Calculated properties

Calculations on a surface Ta atom (bonded to 3 N, and to O and Mo of the adsorbate; level with the adsorbate-free surface's top heavy atom; one of 2 alike) beside reacted MoO2Cl2 (split into ClMo (on Ta), 2 × O (on Ta) and Cl (on Ta)) on bare θ-TaN(0001), ending in Ta (surface coverage 1.12 nm⁻²) with r²SCAN ΔSCF on r²SCAN+rVV10 geometries (remark: its lab check passed, but had no case like this; the surface is metastable, as it has a lower form; other products may be lower) yield a core-level Ta 4f7/2 binding-energy shift (relative to the substrate's own line) of -0.80 eV, an initial-state part of the Ta 4f7/2 shift (relative to the substrate's own line) of -0.59 eV and a final-state (screening) part of the Ta 4f7/2 shift (relative to the substrate's own line) of -0.21 eV.